DFT results

PBEsol ΔSCF on r²SCAN+rVV10 geometries run on distorted cubic TaN(100) without adsorbates, F atom (bonded to C; one of 3 alike) of intact adsorbed CF3COOH, coverage 0.65 per nm² (remark: its lab check passed, but had no case like this; the thin slab distorts; the surface is metastable, as it has a lower form; the slab is probably too thin, so it may be 0.4 eV off) finished: binding energy of the F 1s photoemission line (zero at the Fermi level, calibrated using one measured line) = 687.94 eV
r²SCAN ΔSCF on HSE06 geometries run on SiO2 on Si(001), added F atom (bonded to 2 Si at 1.68 to 1.77 Å with an angle of 167°; 0.3 Å into the amorphous SiO2 from the interface) at a regular Si-Si bond with added F (charge +1; 0.2 Å into the amorphous SiO2 from the interface) in a stack (remark: atoms' shifts narrowly missed their lab check; one small model of the interface) finished: F 1s peak position in binding energy (zero at the Si VBM, one-point experimental calibration) = 688.99 eV
r²SCAN ΔSCF on r²SCAN+rVV10 geometries run on surface-fluorinated (-111)-oriented monoclinic HfO2 (fluorine areal density 18.3 nm⁻²), surface F atom (bonded to 2 Hf; 0.2 Å below the adsorbate-free surface's top heavy atom; one of 3 alike) beside intact adsorbed SiH(NMe2)3, coverage 0.76 per nm² (remark: its lab check passed, but had no case like this; the surface is metastable, as it has a lower form; a bond of the surface opens) finished: E_B(F 1s) (adsorbate-free surface E_vac = 0, calibrated to one experimental line) = 692.85 eV
r²SCAN ΔSCF on r²SCAN+rVV10 geometries run on La2O3(0001) (hexagonal, hydroxylated, 10.0 OH/nm²), F atom (in F5W; bonded to W, and to La of the surface) of the adsorbed product of the step O-H* + WF6 → O-WF5* + HF, coverage 0.83 per nm² (remark: its lab check passed, but had no case like this; one of several forms of this termination; the surface is metastable, as it has a lower form; the product may have lower forms; a little less sure, as it converged slowly) finished: E_B(F 1s) (adsorbate-free surface E_vac = 0, calibrated to one experimental line) = 687.69 eV
r²SCAN ΔSCF on r²SCAN+rVV10 geometries run on bare AlN(10-10), F atom (bonded to C, and to Al of the surface) of intact adsorbed octafluorocyclobutane, coverage 1.08 per nm² (remark: its lab check passed, but had no case like this; less sure, as electrons probably drifted into a level that the hole pulls down) finished: E_B(F 1s) (adsorbate-free surface E_vac = 0, calibrated to one experimental line) = 694.40 eV
r²SCAN ΔSCF on r²SCAN+rVV10 geometries run on O-covered Ir(111) (0.25 ML, fcc sites, 2×2), F atom (bonded to C, and to Ir of the surface) of intact adsorbed CF3, coverage 0.98 per nm² (remark: its lab check passed, but had no case like this; a bond of the surface opens) finished: binding energy of the F 1s photoemission line (zero at the Fermi level, calibrated using one measured line) = 685.39 eV
r²SCAN ΔSCF on HSE06 geometries run on Ge(001) with an overlayer of HfO2, added F atom (bonded to 1 Ge at 1.82 Å and 1 Hf at 2.43 Å with an angle of 156°; 0.7 Å into the amorphous HfO2 from the interface) at a Ge dangling bond (backed by three Ge) with added F (charge 0; at the interface) in a stack (remark: atoms' shifts narrowly missed their lab check; one small model of the interface) finished: F 1s peak position in binding energy (zero at the Ge VBM, one-point experimental calibration) = 684.96 eV
PBEsol ΔSCF on r²SCAN+rVV10 geometries run on bare Ta(110), F atom (bonded to C; one of 6 alike) of intact adsorbed hexafluoroacetylacetone (enol), coverage 0.81 per nm² (remark: its lab check passed, but had no case like this) finished: binding energy of the F 1s photoemission line (zero at the Fermi level, calibrated using one measured line) = 687.67 eV